Computed values

[r2SCAN] Mg2TaN3 in C2/c: hole effective mass mh* harmonically averaged over directions = 0.615 m0